According to r2SCAN+SOC, RuRh2Pt (I4/mmm) has a N(E) within ~0.4 eV of EF of 1.126 states/eV per atom.

At the B1WC level, Hg4S2SeTe (#25) (remark: doubtful) shows a computed largest spacing between adjacent energy levels near the Fermi level of 0.290 eV and a computed HOMO-LUMO energy gap ΔEHL of 0.290 eV.

According to r2SCAN meta-GGA, a neutral missing N atom in Mg2Zr4CN (#164) (pure-element reservoirs, 32-atom supercell) has an energy of formation of 4.19 eV.

At the r2SCAN meta-GGA level, GdCr2Si2 (100) (#139) (3.8 Å thick film) shows a N(E) within ~0.2 eV of EF of 0.488 states/eV per atom and a maximum local spin moment of 6.933 μ_B.

According to r2SCAN meta-GGA, a neutral He interstitial defect in CsInF3 (#148) (30-site supercell) has a largest atomic shift in the host crystal of 0.479 Å.

According to r2SCAN+rVV10, Ru4AuAl5 (#123) has a N(E) within ~0.2 eV of EF of 0.501 states/eV per atom.

At the DFT (PBEsol) level, neutral Ag on the Pd site (next to 6 Ag and 6 Pd) in Pd5Ag4 (#139) (27-site supercell) shows a N(E) within ~0.4 eV of EF of 0.660 states/eV per atom.

According to DFT-LDA, Au substituting for Hg in silver mercury iodide (Ag2HgI4) (#111) (1 out of 4) has a substitutional energy of 1.75 eV.

At the WC level, TaNbNi2Si2 (Pmn21) (remark: doubtful: it includes the strain energy of another functional's geometry) shows a mixing enthalpy with respect to Pnma NbNiSi and Pnma TaNiSi of -1.309 meV atom⁻¹.

According to r2SCAN meta-GGA, Mg2WPd9 (#123) has a N(E) within ~0.4 eV of EF of 0.626 states/eV per atom.

At the HISS level, Nb4Sn3 (101) (#139) (3.5 Å thick film) (remark: doubtful: it includes the strain energy of another functional's geometry) shows a surface energy per unit area of 1.85 J m⁻².

According to r2SCAN meta-GGA, BaCoTe2O8 (100) (#12) (12.7 Å thick film) has an average nearest-neighbour interatomic distance of 1.884 Å, a geometric slab thickness excluding atomic radii of 11.78 Å and a minimum interatomic distance of 1.597 Å.